Computed values

We ran DFT (r2SCAN) on tetragonal BaTiO<sub>3</sub> (P4mm) (tetragonal perovskite cell, [101] tension, otherwise stress-free) (remark: in r2SCAN the structure is unstable, or nearly so, even before it's strained) and found that its strain energy (at 1% tensile strain) is -1.4 meV/atom, its strain energy (at 1.38% tensile strain) is -1.1 meV/atom, its strain energy (at 1.75% tensile strain) is -0.6 meV/atom, its strain energy (at 2.5% tensile strain) is 0.8 meV/atom, its strain energy (at 5% tensile strain) is 9.2 meV/atom and its strain energy (at 7.5% tensile strain) is 21.7 meV/atom.
We ran DFT (PBEsol) on cubic CoFe (Pm-3m) (stretched along [111], otherwise unconstrained) and found that its strain energy (at 1% tensile strain) is 1.2 meV/atom, its strain energy (at 2.5% tensile strain) is 7.2 meV/atom, its strain energy (at 5% tensile strain) is 26.2 meV/atom, its strain energy (at 7.5% tensile strain) is 54.4 meV/atom, its strain energy (at 10% tensile strain) is 89.2 meV/atom and its strain energy (at 12.5% tensile strain) is 128.7 meV/atom.
When cubic AlSb (F-43m) (stretched along [110], otherwise unconstrained) is calculated with DFT (r2SCAN), the strain energy (at 30% tensile strain) is 380.4 meV/atom.
We ran DFT (r2SCAN) on cubic AuAl<sub>2</sub> (Fm-3m) (fluorite structure, (001)[110] shear, other stress components relaxed) and found that its strain energy (at 1.4% shear strain) is 0.6 meV/atom, its strain energy (at 3.5% shear strain) is 3.6 meV/atom, its strain energy (at 7% shear strain) is 14.8 meV/atom and its strain energy (at 10.5% shear strain) is 34.2 meV/atom.
We ran DFT (r2SCAN) on cubic NbN (Fm-3m) (biaxial tension, ε<sub>xx</sub> = ε<sub>yy</sub>, σ<sub>zz</sub> = 0, z ⊥ (110)) (remark: in r2SCAN the structure is unstable, or nearly so, even before it's strained) and found that its strain energy (at 8% biaxial strain) is 174.7 meV/atom, its strain energy (at 10% biaxial strain) is 248.3 meV/atom, its strain energy (at 12% biaxial strain) is 334.8 meV/atom, its strain energy (at 14% biaxial strain) is 436.2 meV/atom, its strain energy (at 16% biaxial strain) is 552.9 meV/atom and its strain energy (at 18% biaxial strain) is 683.4 meV/atom.
When tetragonal NbAl<sub>3</sub> (I4/mmm) (D0₂₂-type, [110] shear on (001), only the resolved shear stress nonzero) is calculated with DFT (r2SCAN) (remark: past the first instability in r2SCAN), the strain energy (at 21% shear strain) is 221.4 meV/atom, the strain energy (at 24.5% shear strain) is 285.1 meV/atom and the strain energy (at 28% shear strain) is 348.1 meV/atom.
When cubic AlAs (F-43m) (compressed along the [110] axis, cell otherwise free to relax) is calculated with DFT (r2SCAN) (remark: past the first instability in r2SCAN), the strain energy (at 14% compressive strain) is 215.0 meV/atom, the strain energy (at 16% compressive strain) is 291.4 meV/atom, the strain energy (at 18% compressive strain) is 377.7 meV/atom, the strain energy (at 19% compressive strain) is 422.0 meV/atom and the strain energy (at 20% compressive strain) is 465.2 meV/atom.
When cubic MgAl<sub>2</sub>O<sub>4</sub> (Fd-3m) (spinel structure, tensile strain along [100], other stress components free to relax) is calculated with DFT (r2SCAN), the strain energy (at 15% tensile strain) is 107.1 meV/atom.